Q: What does MACE-MPA-0 (machine-learned potential) give for NbW2S4Se2 [Cm, #8] (remark: doubtful: it includes the strain energy of another functional's geometry)?
A: The ΔE_f is -0.78 eV atom⁻¹.